Calculated properties

Sc4IrAg3 (R-3m), neutral Ag vacancy (next to 3 Ag, 3 Ir and 8 Sc), 32-atom cell by HSE06 -> D(E) averaged from about 0.4 eV below to about 0.4 eV above E_F 0.529 states/eV per atom
Mg14AlSn (P312), neutral missing magnesium atom (next to 2 Al and 10 Mg), supercell of 48 atoms by LAK -> D(E) averaged from about 0.4 eV below to about 0.4 eV above E_F 0.403 states/eV per atom
Hf6ZnSn2 (P-62m) by r²SCAN+SOC (remark: doubtful: it includes the strain energy of another functional's geometry) -> ΔH_f -0.33 eV/atom
AgInS2 (Pmn21) by r2SCAN -> D(E) averaged from about 0.2 eV below to about 0.2 eV above E_F 0.039 states/eV per atom
Cd3Zn4Se7 (R3), neutral missing cadmium atom, supercell of 42 atoms by TM -> calculated largest eigenvalue gap in the neighborhood of the Fermi level 1.207 eV, calculated ε(lowest unoccupied) − ε(highest occupied) 0.000 eV
InGeTe3 (P2_1/m) by r²SCAN+D3(BJ)+SOC (remark: doubtful: it includes the strain energy of another functional's geometry) -> ΔH_f -0.15 eV/atom
Cr8Co (I4/mmm) by MACE-MPA-0 (machine-learned potential) -> ΔH_f 0.07 eV/atom
BaAgInP2 (C2/m), (001) surface, 9.1 Å film by HSE06 -> calculated band-gap energy 0.98 eV
HfTi2SiO8 (P2), fluorine substitutional on oxygen (next to 1 Si), sublattice concentration 1/16 by HSE06 -> calculated largest eigenvalue gap in the neighborhood of the Fermi level 2.920 eV, calculated ε(lowest unoccupied) − ε(highest occupied) 1.160 eV, total magnetization of the cell 1 Bohr magnetons, maximum atom-resolved spin moment 0.734 Bohr magnetons
Hf4Zr3C7 (R-3m), neutral missing zirconium atom (site 1 of 2), 42 atoms per supercell, pure elements as reference by HSE06 (remark: doubtful: it includes the strain energy of another functional's geometry) -> formation energy E_f 10.92 eV
Ca3PtZn3 (P-1), silver substitutional on platinum, sublattice concentration 1/4 by HSE06 -> D(E) averaged from about 0.4 eV below to about 0.4 eV above E_F 0.505 states/eV per atom
PtV2S6, titanium substitutional on vanadium in a sheet, sublattice concentration 1/6 by PBEsol -> D(E) averaged from about 0.4 eV below to about 0.4 eV above E_F 0.267 states/eV per atom
Pr2Fe2O3Se2(100) surface (I4/mmm), thickness t = 3.9 Å by PBEsol+SOC -> γ_surf 0.70 J m-2
Mg2AgGaS4 (I-42m) by PBEsol -> static dielectric constant 7.9
La6HfSc2 (Immm) by PBEsol -> D(E) averaged from about 0.4 eV below to about 0.4 eV above E_F 1.484 states/eV per atom, La2Sc–La2Hf mixing energy (Immm endmembers as reference) 1.701 meV/atom
chalcopyrite copper indium diselenide, iron substitutional on copper, doped with 25% iron by r²SCAN+rVV10 -> calculated ε(lowest unoccupied) − ε(highest occupied) 0.000 eV